DD-PBE0 on HSE06 geometries run on diamond cubic Si, substitutional Au dopant paired with a substitutional Te dopant, charge 0, spin 1/2, about Cs symmetry, nucleus: Si with 3 Si at 2.32 Å and 1 Au at 2.35 Å, 2.35 Å from the atom with the most spin (remark: rough, as it's sensitive to the k-mesh; the isotropic part lacks core polarization) finished: isotropic part of the ²⁹Si hyperfine tensor = 16.8 MHz, anisotropic HF interaction constant b for ²⁹Si (defined by A∥ = a + 2b) = 0.57 MHz
r²SCAN on HSE06 geometries run on 3C-SiC (F-43m), Zn on Si's site, 3C polytype, charge +1, spin 3/2, about Td symmetry, nucleus: Si with 4 C at 1.87 to 1.89 Å, 1.87 Å from the atom with the most spin, mean of 12 alike (remark: the isotropic part lacks core polarization) finished: isotropic part of the ²⁹Si hyperfine tensor = 6.96 MHz, anisotropic HF interaction constant b for ²⁹Si (defined by A∥ = a + 2b) = -0.51 MHz
PBEsol on HSE06 geometries run on zinc-blende Si₀.₅Ge₀.₅, Ni substituting for Si, an ordered alloy, charge +1, spin 1/2, about C3v symmetry, nucleus: Si with 4 Ge at 2.40 Å, 7.84 Å from the atom with the most spin, mean of 3 alike (remark: sensitive to the k-mesh; the isotropic part lacks core polarization) finished: isotropic part of the ²⁹Si hyperfine tensor = -4.40 MHz, anisotropic HF interaction constant b for ²⁹Si (defined by A∥ = a + 2b) = -1.39 MHz
DD-PBE0 on HSE06 geometries run on beta-Si3N4 (P63/m), Tc on Si's site, charge 0, spin 1/2, about Cs symmetry, nucleus: Si with 4 N at 1.71 to 1.75 Å, 3.27 Å from the atom with the most spin, mean of 2 alike (remark: the isotropic part lacks core polarization) finished: isotropic part of the ²⁹Si hyperfine tensor = -23.1 MHz, anisotropic HF interaction constant b for ²⁹Si (defined by A∥ = a + 2b) = -1.73 MHz
PBEsol on HSE06 geometries run on low quartz (SiO₂), Ga substituting for Si paired with Sn substituting for Si, charge 0, spin 1/2, about C1 symmetry, nucleus: Si with 4 O at 1.60 to 1.62 Å, 3.79 Å from the atom with the most spin (remark: the isotropic part lacks core polarization) finished: isotropic part of the ²⁹Si hyperfine tensor = 8.34 MHz, anisotropic HF interaction constant b for ²⁹Si (defined by A∥ = a + 2b) = -0.47 MHz
r²SCAN on HSE06 geometries run on HfSiO4 (I41/amd), B on Si's site next to Si on Hf's site, charge 0, spin 1/2, about C1 symmetry, nucleus: Si with 5 O at 1.68 to 1.86 Å, part of the defect, 1.68 Å from the atom with the most spin (remark: a lower, rearranged state exists; the isotropic part lacks core polarization) finished: isotropic part of the ²⁹Si hyperfine tensor = 39.1 MHz, anisotropic HF interaction constant b for ²⁹Si (defined by A∥ = a + 2b) = 0.94 MHz